Calculated properties

elementary step CH3C(C)C(CH2)O* + * → CH3C(C)C(CH)O* + H* on Ru(0001) by harmonic transition-state theory on rev-vdW-DF2 (remark: this method missed its lab check on barriers) → log10(k1/s⁻¹), forward step, T = 200 °C 6.7, log10(k1/s⁻¹), forward step, T = 300 °C 7.8, log10(k1/s⁻¹), forward step, T = 400 °C 8.7, log10 of the reverse rate coefficient in s⁻¹ per surface site at 300 °C, for unit coverages of the reacting species 6.2